Calculated properties

purple plague (AuAl₂) (Fm3̄m), V_Al–P complex, 4 Au and 6 Al around the phosphorus atom by r2SCAN meta-GGA -> minimum P-Au distance 2.58 angstrom, minimum P-Al distance 3.06 angstrom, off-centre distance of phosphorus from the closest ideal aluminum site (vacated) 0.00 angstrom